[r2SCAN] ZrCu2Bi2O4Se2 [I4/mmm]: E(VB) − E(VB−1) = 0.40 eV
[r2SCAN] BaSrSe2O8 [R-3]: E(VB) − E(VB−1) = 0.00 eV